At the r2SCAN level, one impact of a neutral 25 eV O atom on single-layer MoS2 (normal incidence, impact line 1.44 Å from one top S atom and 1.89 Å from another top S atom, slab at 0 K, at peak force on the projectile) (remark: not checked against measurements; one trajectory, not a mean) shows a potential energy referenced to the undisturbed surface and a distant projectile of 4.13 eV.
At the r2SCAN+rVV10 on r2SCAN geometries level, one impact of a neutral 50 eV Ar atom on (100)-oriented silicon with 10.2 × 10¹⁴ chlorine atoms/cm² added to its bare p(2×2) asymmetric-dimer surface (incident normally, aim point 0.1 Å from the uppermost atom, Cl, path passing Cl 1.0 Å above the top at 0.10 Å and Si at the top at 1.68 Å, slab at 0 K, at the instant the projectile feels the largest force) (remark: not checked against measurements; one trajectory, not a mean) shows a potential energy referenced to the undisturbed surface and a distant projectile of 24.62 eV.
At the RPBE on r2SCAN geometries level, one impact of a neutral 5 eV Cl atom on bare (-111)-oriented monoclinic HfO2 surface (at normal incidence, lateral offsets 0.80 Å from O (1.2 Å down from the top) and 1.59 Å from Hf (1.2 Å down from the top), surface at 0 K, at F_max on the projectile) (remark: not checked against measurements; one trajectory, not a mean) shows a potential energy referenced to the undisturbed surface and a distant projectile of 3.62 eV.
At the r2SCAN level, one impact of a neutral 35 eV Ar atom on bare W(110) (incident along the normal, aimed at a point 0.1 Å from the middle of the widest gap between the top atoms, on a line that passes 1.57 Å from W at the top and 1.73 Å from W at the top, slab at 0 K, at the moment of the greatest force on the projectile) (remark: not checked against measurements; one trajectory, not a mean) shows a potential energy referenced to the undisturbed surface and a distant projectile of 16.16 eV.
According to r2SCAN+rVV10 on r2SCAN geometries, one impact of a neutral 25 eV Ar atom on free sheet of graphene (incident along the normal, aimed at a point 0.1 Å from the middle of the widest gap between the top atoms, on a line that passes 1.32 Å from C at the top and 1.36 Å from C at the top, slab at 0 K, at the moment of the greatest force on the projectile) (remark: not checked against measurements; one trajectory, not a mean) has a potential energy referenced to the undisturbed surface and a distant projectile of 14.58 eV.
At the r2SCAN+rVV10 on r2SCAN geometries level, one impact of a neutral 25 eV Ar atom on reconstructed adsorbate-free β-Si3N4(0001) (at normal incidence, lateral offsets 0.67 Å from N (0.5 Å down from the top) and 1.64 Å from Si (0.9 Å down from the top), surface at 0 K, at F_max on the projectile) (remark: not checked against measurements; one trajectory, not a mean) shows a potential energy referenced to the undisturbed surface and a distant projectile of 8.74 eV.
At the PBEsol on r2SCAN geometries level, one impact of a neutral 15 eV Ar atom on monolayer of WSe2 (incident along the normal, on a line that passes 0.51 Å from Se at the top and 1.48 Å from W 1.7 Å below the top, slab at 0 K, at the moment of the greatest force on the projectile) (remark: not checked against measurements; one trajectory, not a mean) shows a potential energy referenced to the undisturbed surface and a distant projectile of 9.08 eV.